| formula | symmetry | theory | theoretical band gap [eV] | experimental value |
|---|---|---|---|---|
| Ba7Ir2O12 | R32 | HSE06 | 1.2 | - |
| MgGa3Sb8O16N | P2 | G0W0 with spin-orbit coupling | 2.3 | - |
| ClO3SbTe | Pnma | HSE06 | 4.5 | - |
| F7InPb | Pmmn | HSE06+D3 | 4.7 | - |
| La5N4O | I4/m | r2SCAN+rVV10 | 0.0 | - |
| P6Si7Zn3 | I-43m | HSE06 | 0.0 | - |
| Y2ThSiON4 | Cmc21 | HSE06 | 3.0 | - |
| Ba2PdSe3 | Immm | HSE06 | 0.0 | - |
| MgO2Zn | Pmc21 | DD-r2SCANH with spin-orbit coupling | 5.4 | Mg0.5Zn0.5O (alloy): band gap 4.5 eV (film) |
| Cs2PbW3O12 | R32 | HSE06 | 3.9 | - |
| BrFeN70W4 | P1 | HSE06 | 0.5 | - |
| TiRhAl5 | P4/mmm | r2SCAN | 0.0 | - |
| Bi2O2Se | I4/mmm | DD-r2SCANH with spin-orbit coupling | 1.0 | - |
| BaTiN2 | Pbca | HSE06 | 2.6 | - |
| FeHg2Ti2 | I4/mmm | r2SCAN | 0.0 | - |
| CdO6PdSn2 | Cmmm | HSE06 | 1.3 | - |
| Al2B4C5Ti5W4 | P63/mmc | PBEsol | 0.0 | - |
| NiPd2Te2 | P321 | r2SCAN | 0.0 | - |
| Bi2Mo5O18 | C2 | HSE06 | 3.4 | - |
| Ca2O5Pd3 | P42/nmc | HSE06 | 2.0 | - |
| Cr2O11Te4 | P21/c | HSE06 | 3.7 | - |
| AgAlBeTe4Zn | P222 | HSE06 | 1.8 | - |
| La2PbSe4 | I-42d | r2SCAN+rVV10 | 2.1 | La2PbSe4 (I-43d): band gap 1.26 eV (p-type) |
| Ge2MoN4 | P63/mmc | HSE06 | 1.3 | - |